DFT results

Q: What does HSE06 on r²SCAN geometries give for an O atom (bonded to 2 In and 1 Ga; 3.83 Å from the defect) at interstitial H (charge +1; as a hydroxyl; nearest metals Ga at 2.4 Å, Zn at 2.6 Å, Ga at 3.2 Å, In at 3.2 Å and Ga at 3.4 Å) in a-InGaZnO4 (low density, 4.75 g/cc) (remark: such values missed their lab check; a learned potential made the glass; includes a lasting rearrangement of the glass)?
A: The quadrupole coupling C_Q of ¹⁷O is 4.11 MHz.

Q: What does RPBE//r²SCAN+rVV10 give for the etch step (*O)3SiF + FNO(g) → (*O)2SiF2 + *ONO (FNO breaking the Si-O back bond) on a-SiO2 with 4.1 surface OH sites per nm² (central Si with r(Si–F) = 1.58 Å and r(Si–O) = 1.60, 1.61, 1.63 Å before reaction, scissile bond 1.60 Å, A_cell = 1.45 nm²) (remark: not checked against measurements; one patch of a glass that a learned potential made; one site of one small amorphous model; the reference surface relaxed to a lower form; the surface is metastable, as it has a lower form)?
A: The adsorption energy before reaction (negative if bound) is 0.04 eV, the reaction energy (from the separated reactants to the product) is 0.60 eV and the reaction energy (from the separated reactants to the product, at the best site found) is -1.02 eV.

Task: estimate the ωB97M-V//r²SCAN+rVV10 result for the etch step (*Si)2(*SiH)SiH + F2(g) → (*Si)2(*SiH)SiF + HF(g) (F2 replacing H) on Si(100)-(2×1):H with one H on each dimer atom (A = 1.18 nm² per surface cell) (remark: not checked against measurements).
Answer: reaction energy (from the separated reactants to the separated products) -6.72 eV, reaction energy (from the separated reactants to the adsorbed products, before desorption) -7.10 eV and desorption energy of the gaseous product 0.38 eV

Q: What does RPBE//r²SCAN+rVV10 give for the reaction 2 N(surface) + 3 H2O(g) → 3 O(surface) + 2 NH3(g) on Si3N4(10-10) (β phase, clean starting surface, 3.0 replacements nm⁻², each 2 N by 3 O) (A = 1.32 nm² per surface cell) (remark: not checked against measurements; a rebuilt layer, which a real surface needn't reach; this coverage is unstable against its neighbours, or a lower structure was missed)?
A: The mean reaction energy (from zero up to this coverage) is -5.75 eV and the mean reaction energy (from 2.3 per nm² up to this coverage) is -3.33 eV.

Q: What does HISS give for a Co_i center in corundum (aluminium oxide) (spin state with total moment 2 μB for defect charge +3 and 3 μB for defect charge +2, metastable form of the defect at charge +3) (remark: a lower electronic state was found)?
A: The mass-weighted displacement ΔQ between the charge states (+3/+2) is 1.31 amu^½ Å and the largest displacement of an atom between the charge states (+3/+2) is 0.13 Å.

Q: What does optB88-vdW//rev-vdW-DF2 give for dissociation of adsorbed Si2 into 2 adsorbed Si atoms on Ru(10-15) (remark: not checked against measurements; an adsorbate's atoms are at most weakly bonded to each other)?
A: The reaction energy (each species adsorbed separately) is -0.27 eV.

Task: estimate the HISS result for a Ga_Hf center in HZO (HfZrO4) (Pc, No. 7) (spin state with total moment 2 μB for defect charge +1 and 1 μB for defect charge 0, metastable form of the defect at charge +1) (remark: the same atoms are lower as another defect; the host itself traps this carrier about as well; this method missed its lab check).
Answer: transition level above valence band (+1/0) 0.97 eV and transition level below conduction band (+1/0) 5.52 eV

Q: What does r²SCAN+rVV10 give for octafluorocyclobutane adsorbed on hydroxylated monoclinic HfO2(-111), with 2.3 terminal OH, 2.3 bridging OH and 2.3 H2O per nm² (molecularly adsorbed at 0.76 per nm²)?
A: The shortest bond from adsorbate F to surface Hf is 2.69 Å and the largest change in C-F bond length on adsorption is 0.022 Å.

Q: What does RPBE//PBE0-D3(BJ) give for the gas-phase reaction C2H6 → 2 CH3?
A: The reaction enthalpy at 298 K is 347.4 kJ/mol.

Task: estimate the r²SCAN result for Ni at a Σ = 5 (001) twist boundary in fcc Rh (segregation site: most open Rh, boundary area per solute atom = 0.72 nm²) (remark: this method missed its lab check).
Answer: segregation energy from a substitutional site in bulk Rh (negative if bound) 0.06 eV

Q: What does ωB97M-V/C-PCM//B3LYP-D4 with no outer waters and a literature proton hydration energy give for [Ru(C2H3N3)(H2O)5]²⁺(aq) ⇌ [Ru(C2H2N3)(H2O)5]⁺(aq) + H⁺(aq) (ligand, in any protonation state: 1,2,4-triazole) (remark: the same calculation in ωB97M-V/SMD missed its lab check)?
A: The pKa at 25 °C is 4.2.

Q: What does RPBE//rev-vdW-DF2 give for vanadium(II) fluoride (VF2) (P42/mnm, No. 136) (remark: not checked against measurements; has imaginary modes; open d shells are described poorly without a U)?
A: The harmonic free energy of formation at 200 °C (from solid V and F2 gas at 1 bar) is -2.122 eV/atom, the harmonic free energy of formation at 300 °C (from solid V and F2 gas at 1 bar) is -2.068 eV/atom and the harmonic free energy of formation at 400 °C (from solid V and F2 gas at 1 bar) is -2.015 eV/atom.

Q: What does r²SCAN-D4//ωB97X-D3(BJ) give for the gas-phase dissociative electron attachment e⁻ + GaMe2(NHMe) → GaMe2 + NHMe⁻ (remark: not checked against measurements)?
A: The thermochemical threshold energy at 0 K is 3.19 eV.

Q: What does r²SCAN+rVV10 give for tetragonal (P42/nmc) Hf0.5Zr0.5O2 (clamped to the polar phase's (001) plane at -3% biaxial strain, in its own lowest orientation, one quasi-random Hf16Zr16O64 cell)?
A: The mean Bader charge of Hf is 2.73 e, the mean Bader charge of Zr is 2.69 e and the mean Bader charge of O is -1.36 e.

Task: estimate the r²SCAN+rVV10 result for the reaction SiH2Cl2(g) + H* → SiH2Cl* + HCl(g) (exchange with a surface group; the two bonds swap partners) at a surface Si atom on H-covered 4H-SiC(0001) (0.98 nm² cell).
Answer: zero-point correction to the activation barrier (from the adsorbed state) -0.09 eV, zero-point correction to the transition-state energy (relative to the separated reactants) -0.08 eV, zero-point correction to the adsorption energy before reaction 0.01 eV and zero-point correction to the reaction energy (from the separated reactants to the separated products) -0.08 eV

Task: estimate the ωB97M-V with measured sublimation enthalpies and rev-vdW-DF2's formation energy of the solid result for the reaction 5 Al(N(CH3)2)3(g) + TiCpCl3(g) → TiAl2(s) + 3 AlCl(g) + 15 CH3NCH2(g) + 5/2 C2H2(g) + 15/2 H2(g) (remark: this method missed its lab check).
Answer: reaction enthalpy at 298 K 29.62 eV